Calculated properties

At the transition-state theory on RPBE//r²SCAN+rVV10 level, the reaction O-H* + InMe3 → O-InMe2* + CH4 (first ligand exchange) on non-crystalline Al2O3 with 7.2 surface OH per nm² (1.11 nm² supercell) (remark: r2SCAN+rVV10 missed its lab check on barriers; one patch of a glass that a learned potential made) shows a log₁₀ of the rate of crossing the barrier from the gas, per free site, in s⁻¹, at p = 1 Torr and T = 400 °C of -3.6. At the DFT (r2SCAN) level, an O atom (bonded to 1 Ga and 2 Zn; 3.32 Å from the defect) at an O vacancy with one H 3.9 Å away (charge -1; as H on metal; the missing O was bonded to 4 Zn; the metals nearest to the vacant site are Zn at 1.6 Å, Zn at 1.8 Å, Zn at 1.9 Å, Zn at 2.1 Å and Zn at 2.9 Å) in amorphous Ga-Zn oxide (Ga:Zn = 1:2) (remark: such values missed their lab check; a learned potential made the glass; it may ionize in a larger cell; metals trap two of the electrons, and in HSE06 such forms are almost never as stable as charge +1) shows a ¹⁷O NMR quadrupolar coupling parameter C_Q of 5.47 MHz and a quadrupole asymmetry parameter η of 0.77. At the r²SCAN+rVV10 level, (111)-oriented polar orthorhombic HfO2 (space group Pca2_1) between short-circuited (0001)-oriented ruthenium electrodes (10 cation planes thick, hcp Ru strained to fit the film, abrupt single-domain model, polarization counted from cubic fluorite, planes counted from the interface that the polarization points away from) (remark: not checked against measurements) shows an average cation Bader charge in cation layer 1 of 2.57 e, an average cation Bader charge in cation layer 2 of 2.66 e, an average cation Bader charge in cation layer 3 of 2.66 e, an average cation Bader charge in cation layer 4 of 2.66 e, an average cation Bader charge in cation layer 5 of 2.66 e and an average cation Bader charge in cation layer 6 of 2.66 e. At the B2GP-PLYP-D3(BJ)//ωB97X-D3(BJ) level, gaseous Mn(OH)(Me-amd)⁺ (quintet, cation of: (N,N'-dimethylacetamidinato)(hydroxo)manganese) shows an E_elec(S=3) − E_elec(S=2) of 0.33 eV. At the DLPNO-CCSD(T)/CBS//B3LYP-D4 plus ωB97M-V/SMD solvation level, the aqueous scission of the germanium–silicon bond in GeH3-SiH3 (a molecular model for SiGe) by HF in the presence of H3O⁺ (reactants plus 3 explicit H2O, preformed etchant complex conc. 1 M, direct non-adduct route) (remark: this method missed its lab check; the change with temperature is unreliable; ωB97M-V's barriers for Ge and SiGe are far above those from measured etch rates) shows a log10 of the Eyring rate constant per bond (s⁻¹) at 80 °C and 1 M preassociated etchant of -18.9. At the DFT (r2SCAN) level, Rh on Ti's site in amorphous TiN (mean over sites) (remark: not checked against measurements; a learned potential made the glass; only 2 sites gave a value; sites were chosen for an easy hop of the host's atom) shows a vacancy binding energy, Eb, with a neighbouring Ti vacancy (positive if attractive) of -0.36 eV and a ΔQ relative to Ti self-diffusion (ΔEm − Eb, vacancy mechanism, Eb > 0 for attraction) of -0.56 eV. At the level of a mean-field microkinetic model on optB88-vdW//rev-vdW-DF2 (worse than guessing on published processes), thermal ALD of Pt on Pt(111) from Pt(CH3)2(cod), then N2O (doses: 10 Pa for 2 s then 100 Pa for 10 s, with 5 s purges, cod: 1,5-cyclooctadiene) (remark: this model missed its lab check; the precursor already loosens a ligand as it lands; the model has no sink for the precursor's carbon, so any that stays limits growth; no growth of Pt, with solid C favoured; that may be false, as this functional puts deposition too far uphill) shows a net growth per cycle of platinum at a deposition temperature of 100 °C of 0.00 atoms/nm². At the RPBE//r²SCAN+rVV10 level, a neutral Se atom on Ge's site in clean Ge(001)-2×1, strained by −3.0% in its plane (1.20 nm² cell) (remark: r2SCAN+rVV10 missed its lab check; includes a rearrangement of the surface; may include the trapping of the dopant's carrier) shows an E_seg(9→4), site below a dimer row, negative = favourable of -0.97 eV.